bare C54-TiSi₂(001) substrate against an amorphous SiO₂ substrate with 4.1 × 10¹⁴ OH/cm², initial uptake of (ethylcyclopentadienyl)(pyrrolyl)ruthenium with no inhibitor, precursor partial pressure 10 Pa by transition-state theory on optB88-vdW//r2SCAN+rVV10 (no better than guessing on published processes) (remark: r2SCAN+rVV10 missed its lab check on sticking probabilities; first steps on ideal surfaces, not a film's selectivity; one patch of a glass that a learned potential made; the slab has a lower form; this approach missed its lab check on selectivity; uptake on SiO2 is rough; uptake on TiSi2(001) may be too high) → log₁₀(r(TiSi₂(001))/r(SiO₂)), T = 150 °C 0.0, log₁₀(r(TiSi₂(001))/r(SiO₂)), T = 350 °C 2.1